Simulation summary

InGaZnO4 (amorphous, quench rate = 3 K/ps), In atom (neighbours O at 2.14, 2.15, 2.18, 2.22, 2.31 and 2.52 Å; nearest metal Zn at 3.03 Å; 2.76 Å from the defect) at interstitial H (charge 0; as H on metal; nearest metals In at 2.0 Å, Ga at 2.1 Å, Ga at 2.7 Å, Ga at 2.7 Å and In at 2.8 Å) / HSE06 on r²SCAN geometries (remark: a learned potential made the glass; the structure isn't a minimum in HSE06; this method's Ga and In couplings were 30 to 70% too small in two measured radicals; the isotropic part lacks core polarization; this form is never the stable one in HSE06) / ¹¹⁵In hyperfine tensor average (Axx + Ayy + Azz)/3 -41.6 MHz / ¹¹⁵In HFCC (smallest-magnitude principal component) -40.6 MHz / intermediate-magnitude principal value of the ¹¹⁵In hyperfine tensor -41.3 MHz / principal hyperfine parameter Aii of ¹¹⁵In (largest in magnitude) -42.8 MHz